First-principles data

Q: What does rev-vdW-DF2//r2SCAN+rVV10 give for the removal of one surface atom as SiBr4(g) on H-capped 4H-SiC(0001) with 9.2 H per nm² swapped for Br (one H on every top Si before exchange) (0.98 nm² surface cell) (remark: not checked against measurements; a rebuilt layer, which a real surface needn't reach; an upper bound; on the hexagonally stacked one of this polytype's two terraces)?
A: The ΔE_removal at the most favorable site found, with any ligands drawn from the surface is 4.17 eV.

Task: estimate the DFT-PBEsol result for the band of the symmetric Al-C stretch of CH3 bonded to Al (mixed with the rock of CH3 bonded to Al; the higher in wavenumber of 2 such; one mode per cell) at the reacting site after the step O-SiMe3* + Al2Me6 → O-Al2Me5* + SiMe4 (earlier: SiMe3(NMe2) binds at O-H and loses NMe2 as HNMe2) on α-cristobalite SiO2(101) with 4.9 single silanols per nm² (1.6 nm² cell) (remark: not checked against measurements; the product may have lower forms; rough, from few k-points).
Answer: total in-plane IR intensity per cell (both components added) 62 km/mol

Q: What does DFT-HSE06 give for an O-for-P substitution paired with a N-for-P substitution (OP–NP) in cubic GaP (charge 0, spin 1/2, about Cs symmetry, nucleus: Ga with 1 N at 2.05 Å and 2 P at 2.43 Å, with the most spin)?
A: The Voronoi atomic spin population ρ is 0.421 electrons, the s-orbital spin population in the atom's PAW sphere is 0.147 electrons, the site-projected net spin of p character (PAW sphere) is 0.180 electrons and the d-projected spin magnetization within the atom's PAW sphere is 0.005 electrons.

Q: What does HISS + transition-state theory with r2SCAN prefactors give for an O vacancy holding one H in amorphous In-Ga oxide (In:Ga = 1:1) (mean over sites) (remark: a learned potential made the glass; not checked against measurements; in r2SCAN it would probably ionise first at some sites)?
A: The log10(k/s⁻¹) of the lowest-barrier metal-to-metal H hop at 100 °C, q = +1 is -8.9 and the log10(k/s⁻¹) of the lowest-barrier metal-to-metal H hop at 250 °C, q = +1 is -2.5.

Q: What does ωB97M-V//ωB97X-D3(BJ) give for gaseous NbF4(py) (name: tetrafluoro(pyridine)niobium) (remark: not checked against measurements)?
A: The EA (adiabatic) is 1.21 eV.

Task: estimate the HSE06 on r2SCAN+rVV10 geometries result for polar orthorhombic (Pca21) HfO2 with Gd on 6.25% of the cation sites and compensating vacancies on 1.56% of the O sites (clamped to the polar phase's (001) plane at +2% biaxial strain, in its own lowest orientation, one quasi-random Hf30Gd2O63 cell) (remark: not checked against measurements).
Answer: energy relative to the polar orthorhombic Pca2_1 film -11.9 meV per formula unit

Q: What does DFT-HSE06 give for a N-for-O substitution paired with a Ge-for-La substitution (NO–GeLa) in hexagonal La2O3 [P-3m1, #164] (charge +1, spin 1/2, on the O site with 4 La at a mean 2.39 Å, about C1 symmetry, nucleus: Ge with 3 O at 1.78 to 1.82 Å and 1 N at 1.83 Å, part of the defect, 1.83 Å from the atom with the most spin) (remark: this charge is never the stable one)?
A: The C_Q(⁷³Ge) is -41.9 MHz, the EFG asymmetry (V_xx − V_yy)/V_zz is 0.68, the Voronoi atomic spin population ρ is 0.002 electrons, the s-orbital spin population in the atom's PAW sphere is -0.007 electrons, the site-projected net spin of p character (PAW sphere) is -0.009 electrons and the d-projected spin magnetization within the atom's PAW sphere is 0.009 electrons.

Task: estimate the r2SCAN+rVV10//rev-vdW-DF2 result for the reaction MoCp2Cl2(g) + 6 H2(g) → Mo(s) + 5 C2H4(g) + 2 HCl(g) (remark: this method missed its lab check, putting depositions too far uphill).
Answer: electronic energy of reaction 0.92 eV, free energy change of the reaction at 200 °C, 1 bar of each gas 0.53 eV, free energy change of the reaction at 300 °C, 1 bar of each gas 0.32 eV and free energy change of the reaction at 400 °C, 1 bar of each gas 0.13 eV

Q: What does ωB97M-V/SMD//B3LYP-D4 give for aqueous-phase scission of the molybdenum–oxygen bond in MoO2(OH)-OMoO2OH (a molecular model for MoO3) by the HF2⁻ ion (microsolvated by 4 extra waters, 1 mol/L etchant, metal binds the entering ligand first) (remark: this method missed its lab check; includes the metal's uptake of water; the metal may hold too few waters; forms with a further bridge, which can be much lower, were left out)?
A: The electronic energy of the reactant complex relative to the isolated reactants is -85.8 kJ/mol, the relative electronic energy of TS1 (Mo–F bond forming, separated reactants = 0) is -78.2 kJ/mol, the ΔE_elec(separated reactants → IM1, bond unbroken, new metal-bound group other than H2O) is -119.1 kJ/mol, the TS2 electronic energy relative to the reactant asymptote, Mo-F formation with H transfer is -92.6 kJ/mol, the electronic energy of IM2 (uncleaved, with a new non-water group attached to the metal) relative to the sum of the isolated reactant energies is -130.2 kJ/mol and the ΔE(TS3, H transfer) relative to isolated reactants is -107.4 kJ/mol.

Task: estimate the DFT-HSE06 result for an O vacancy near the interface of orthorhombic Hf0.5Zr0.5O2(100) on amorphous SiO2 (0.7 Å into the orthorhombic Hf0.5Zr0.5O2 from interface 1, at a site bonded to 1 Hf + 1 Zr, Fermi level at the VBM of orthorhombic Hf0.5Zr0.5O2, against O2 molecules) (remark: one site in one model; a lower state of another sort isn't counted; not checked against measurements).
Answer: formation energy, charge state +2 -2.86 eV

Q: What does transition-state theory on RPBE with r2SCAN+rVV10's prefactor give for a single Na adatom on Rh(100) (remark: the same calculation in r2SCAN+rVV10 missed its lab check on barriers; only a scale, as the barrier is under 3 kT)?
A: The site-to-site jump frequency per path along the easiest direction at 250 °C is 1.6e+11 s⁻¹ and the site-to-site jump frequency per path along the easiest direction at 400 °C is 2.8e+11 s⁻¹.

Task: estimate the PBEsol on HSE06 geometries result for an Au-for-Si substitution (AuSi) in zincblende SiGe [F-43m, #216] (an ordered alloy, charge 0, spin 1/2, about Cs symmetry, nucleus: Si with 4 Ge at 2.38 to 2.41 Å, 2.38 Å from the atom with the most spin, mean of 2 alike) (remark: not the lowest state that a search found; the ground state is unsure; sensitive to the k-mesh).
Answer: Voronoi atomic spin population ρ 0.036 electrons

Q: What does r2SCAN on HSE06 geometries give for a Sn-for-Y substitution (SnY) in bixbyite Y2O3 (charge -2, spin 1/2, on the Y site with 6 O at a mean 2.28 Å, about C3 symmetry, nucleus: Y with 6 O at 2.21 to 2.36 Å, 3.56 Å from the atom with the most spin, mean of 3 alike) (remark: this charge is never the stable one)?
A: The Voronoi atomic spin population ρ is 0.061 electrons.

Q: What does r2SCAN+rVV10 give for HfS2 [P-3m1, #164] (1T polytype, shearing of (0001) planes in the [2-1-10] direction, other stresses allowed to relax) (remark: the indices depend on the axes' setting, which may be turned 180° about c from the usual one)?
A: The gap between the layers (at 8.4% shear strain) is 3.073 Å, the gap between the layers (at 9.5% shear strain) is 3.084 Å, the gap between the layers (at 10.5% shear strain) is 3.099 Å and the gap between the layers (at 14% shear strain) is 3.137 Å.

Q: What does RPBE//r2SCAN+rVV10 give for the reaction O-SiH3* + H2O → O-SiH2(OH)* + H2 (co-reactant's ligand exchange; following O-H* + SiH3(NiPr2) → O-SiH3* + HNiPr2; the grafted Si is bonded to two O of the surface) on hydroxylated m-HfO2(-111) surface with 2.3 nm⁻² terminal and 2.3 nm⁻² bridging OH (1.31 nm² supercell) (remark: not checked against measurements; a state may be no true minimum)?
A: The pre-desorption reaction energy E_rxn (vs. separated reactants) is -1.25 eV and the gaseous product desorption energy is -0.06 eV.

Task: estimate the PBE0-D3(BJ)/SMD//B3LYP-D4 result for neutral Si–O bond hydrolysis in SiF3–OSi(OH)F2 (SiO2 cluster model) in water (associative route in pure H₂O, 3 explicit waters in addition to the reactants) (remark: this method missed its lab check).
Answer: G(product complex) − G(separated reactants) at 25 °C -3.8 kJ/mol

Q: What does rev-vdW-DF2 give for the reaction cyclo[CH(SiI3)CHCHCHCH]* → (Cp)* + SiI3* on Co/Si-terminated CoSi2(110) (remark: this method missed its lab check)?
A: The reaction barrier measured from the adsorbed reactant is 0.85 eV and the E_TS relative to the gas-phase reactant is -0.91 eV.

Q: What does PBEsol on HSE06 geometries give for Mn on Hf's site in HfSiO4 [I41/amd] (charge -1, spin 2, about C2v symmetry)?
A: The combined contribution of all hafnium atoms to the net spin magnetisation is 0.02 electrons, the combined contribution of all manganese atoms to the net spin magnetisation is 3.69 electrons, the combined contribution of all oxygen atoms to the net spin magnetisation is 0.27 electrons and the combined contribution of all silicon atoms to the net spin magnetisation is 0.02 electrons.

Task: estimate the RPBE-D3(0) on r2SCAN+rVV10 geometries result for one Br atom on free-standing graphene with a divacancy rebuilt as three pentagons and three heptagons (remark: r2SCAN+rVV10 missed the one such barrier measured; bonds of the sheet break open; the atom probably desorbs more easily than it passes; partly strain, at r2SCAN+rVV10's lattice constant).
Answer: penetration barrier through the sheet from the landing site 8.70 eV

Q: What does DFT-HSE06 give for a Nb-for-Zr substitution paired with a Ge-for-Zr substitution (NbZr–GeZr) in monoclinic ZrO2 [P21/c, #14] (charge -2, spin 1/2, about C1 symmetry, nucleus: O with 1 Nb at 2.02 Å and 2 Zr at 2.11 to 2.16 Å, 2.02 Å from the atom with the most spin) (remark: the sign means little, as η is near 1)?
A: The nuclear quadrupole coupling constant of ¹⁷O is 1.63 MHz and the EFG asymmetry (V_xx − V_yy)/V_zz is 0.94.

Task: estimate the optB88-vdW//rev-vdW-DF2 result for the reaction SiHCl3* → SiHCl2* + Cl* on Si-terminated PtSi(011) (axes b < a < c) precovered with 5.1 F per nm² (1.58 nm² cell) (remark: the same calculation in rev-vdW-DF2 missed its lab check on clean surfaces' barriers; the surface itself rearranges; the layer rearranges into a higher form than its reference, and a lower one may exist).
Answer: reverse barrier height, E_b,rev, from products at infinite separation on the surface 1.64 eV

Task: estimate the DFT-r2SCAN result for Pd diffusing interstitially in RuSi [Pm-3m, #221] (remark: not checked against measurements).
Answer: E_m (3D) 0.54 eV, formation energy of the highest transition state for Pd migration, referenced to bulk Pd 8.07 eV, ΔE (true interstitial − most stable form, on a host atom's site) 0.54 eV and diffusion barrier between interstitial sites, excluding paths that rest on a host atom's site 0.06 eV

Task: estimate the ωB97M-V/C-PCM//B3LYP-D4 result for Si-Si bond cleavage in Si(OH)3-SiF3 (a cluster model of silicon) by HF2⁻ in aqueous solution (3 extra explicit H2O, [etchant] = 1 M, associative pathway) (remark: this method missed its lab check).
Answer: relative Gibbs energy of the pre-reactive complex (25 °C, separated reactants as zero) 0.8 kJ/mol, ΔG of TS1 for Si-F bond formation at 25 °C with respect to the separate reactants 22.9 kJ/mol, G_rel of the 1st intermediate (adduct, T = 25 °C, referenced to separated reactants) -5.4 kJ/mol, free energy of the second transition state (Si–Si bond breaking) with respect to the isolated reactants at 25 °C 9.1 kJ/mol, second-intermediate free energy referenced to the free reactants (bond broken, entering group bonded to the centre, 25 °C) -24.4 kJ/mol and ΔG of TS3 vs. separated reactants (Si-O bond forming, 2 H transfers, 25 °C) -12.3 kJ/mol

Q: What does LC-ωPBE-D3(BJ)/SMD//B3LYP-D4 give for the aqueous cleavage of the Sn-O bond of Sn(OH)3-OZn(OH)(H2O)2 (a cluster model of an oxide of In, Ga, Zn or Sn, such as IGZO or ITO) by acid hydrolysis with H3O⁺ (1 M etchant, +3 explicit H2O, hydrolytic cleavage) (remark: this method missed its lab check; the metal has fewer neighbors than in many solids, so may react far more easily than its film; the metal may hold too few waters; ωB97M-V's barriers on metals are below measured ones; forms with a further bridge, which can be much lower, were left out)?
A: The activation free energy at 25 °C (largest rise from the reactants or any earlier minimum) is 49.4 kJ/mol and the log10(k_Eyring/s⁻¹) per bond at 25 °C with 1 mol/L etchant is 4.1.

Q: What does DLPNO-CCSD(T)/CBS//B3LYP-D4 plus ωB97M-V/SMD solvation with no outer waters and a literature proton hydration energy give for the aqueous equilibrium [Pd(HSO4)(H2O)3]⁺ ⇌ [Pd(SO4)(H2O)3] + H⁺ (ligand, in any protonation state: sulfate) (remark: the same calculation in ωB97M-V/SMD missed its lab check; the method's mean absolute error on like measurements is 4.4 log units)?
A: The pKa (25 °C) is -6.6.

Task: estimate the BEEF-vdW on rev-vdW-DF2 geometries result for an ordered monolayer of the carboxylic acid C12H24O2 (R-COOH → RCOO* + ½ H2, R = undecyl) on clean nickel (111) surface (coverage 4.81 molecules nm⁻², 1 per surface cell) (remark: not checked against measurements).
Answer: average reaction energy per adsorbate (uncoated surface and gas as reference, negative = favourable) -1.26 eV and substrate work function before coating 5.28 eV

Q: What does DLPNO-CCSD(T)/CBS//B3LYP-D4 plus ωB97M-V/SMD solvation give for the oxidation of the Si–H bond of SiH3-H in aqueous H2O2/HF solution (3 additional explicit water molecules, 1 M preassociated etchant, single-step oxidation) (remark: this method missed its lab check)?
A: The activation free energy at 25 °C (largest rise from the reactants or any earlier minimum) is 142.1 kJ/mol and the log10 of the per-bond transition state theory rate in s⁻¹ at 25 °C with 1 M preformed etchant complex is -12.1.

Q: What does ωB97M-V//ωB97X-D3(BJ) give for the exit-channel complex of the gas-phase silylation Ti(CH3CH(CH3)O)4 + SiH4 ⟶ Ti(CH3CH(CH3)O)3(SiH3) + CH3CH(CH3)OH (calculated as a singlet) (remark: not checked against measurements)?
A: The enthalpy minus the summed enthalpies of the isolated reactants, all at 298 K is 95.7 kJ/mol.

Q: What does DFT-PBEsol give for diffusion of the interstitial H in bulk NiSi2 (remark: the same calculation in r2SCAN missed its lab check)?
A: The migration barrier E_m is 0.41 eV.

Task: estimate the rev-vdW-DF2//r2SCAN+rVV10 result for the reaction O(surface) + F2(g) → 2 F(surface) + 1/2 O2(g) on anatase-phase TiO2(001) slab, bare at the start, after O → 2 F replacement at 3.1 O sites per nm² (1.28 nm² surface cell) (remark: not checked against measurements; the starting surface has a lower form).
Answer: average reaction energy from zero to this coverage -5.22 eV

Task: estimate the DFT-HSE06 result for Zn on Al's site next to Zn on Al's site in wurtzite AlN [P63mc] (charge 0, spin 1, about Cs symmetry, nucleus: N with 3 Al at 1.85 to 1.89 Å and 1 Zn at 1.97 Å, 3.24 Å from the atom with the most spin, mean of 2 alike) (remark: sensitive to the k-mesh).
Answer: a_iso(¹⁴N) 1.56 MHz, ¹⁴N anisotropic hyperfine constant b (A∥ = a + 2b) 1.66 MHz, C_Q(¹⁴N) 0.96 MHz, EFG asymmetry (V_xx − V_yy)/V_zz 0.46, Voronoi atomic spin population ρ 0.061 electrons and s-orbital spin population in the atom's PAW sphere 0.002 electrons

Task: estimate the DFT (LDA) result for Zr-substituted wurtzite AlN (cation-site fraction 6.25%) with compensating cation vacancies (cation-site fraction 2.08%) ((0001) epitaxial film, biaxial strain of -1%, alloy modelled by one Al44Zr3N48 SQS, spatially uniform P reversal passing through hexagonal BN-like layers) (remark: the same calculation in r2SCAN+rVV10 missed its lab check; real films switch at far lower fields).
Answer: intrinsic coercive field for forward switching, from the steepest slope of the energy path 33.0 MV/cm and intrinsic coercive field for backward switching, from the steepest slope of the energy path 33.0 MV/cm